Compound	Symmetry	Functional	Calculated minimum vertical band gap [eV]
Cu2BaO2	I4_1/amd	HSE06 hybrid DFT	2.681